Simulation summary

crystal & symmetry & method & remark & result \\
\hline
ScIn2Te2S2 & Cm & GGA-PBEsol & - & volume 25.9 Å³/atom \\
L12 Pd$_{3}$Sn & Pm$\bar{3}$m, No. 221 & GGA-PBEsol & without LO-TO splitting & top zone-centre optical mode 210 cm^-1 \\